Calculated properties

According to HSE06+D3, a 2D slab of ScTaS4 [P2/m] (layer count 2) has a mean NN distance of 2.451 Å, a thickness d from the bottommost to the topmost atom of 8.832 Å and a mean interlayer spacing ⟨d⟩ of 5.967 Å.

According to HSE06, a neutral Ir-on-Y antisite in SrYIr4 [F-43m] (24-atom cell, from the pure elements) (remark: doubtful: it includes the strain energy of another functional's geometry) has a defect formation energy of 4.88 eV.

At the PBEsol+DMFT level, the Mo_Ge defect in Heusler FeCo2Ge [Fm-3m] (site fraction 1/8) shows a maximum dynamically screened moment of a d shell in the paramagnetic state of 2.567 μB and an instantaneous d-shell moment (maximum over sites) of 2.749 μB.

According to LDA, β-PbO2 (100) (film thickness 12.5 Å) has an electron affinity of 7.76 eV.

According to r2SCAN+rVV10, the neutral v_As defect (site 1 of 4) in InGaAs2 [R3] (relative to the pure elements, supercell of 32 atoms) has a defect formation energy of 2.94 eV.

At the OFR2 level, AgPb4 [Ccce] shows a N(E) within ~0.4 eV of E_F of 0.484 states/eV per atom.

At the r2SCAN level, SrCuTeO6 [P312] shows a N(E) within ~0.4 eV of E_F of 0.286 states/eV per atom, a spin polarization P close to the Fermi level of 92.16 % and a largest local spin magnetic moment μ_spin of 0.543 μB.

According to r2SCAN+rVV10+SOC, the Sn_Al defect in In3AlAsSb3 [P3m1] (site fraction 1/4) (remark: doubtful: it includes the strain energy of another functional's geometry) has a ΔE_sub of 0.67 eV.